{"formula": "HfO2 (hafnium oxide)", "sg": "C2/m, No. 12", "xc": "DFT (r2SCAN)", "remark": "without LO-TO splitting", "ω_max(Γ) [cm^-1]": 794, "experiment": "HfO2 (monoclinic, P21/c): highest zone-centre phonon = 774 cm⁻¹ (highest Raman-active mode, Raman spectroscopy)"}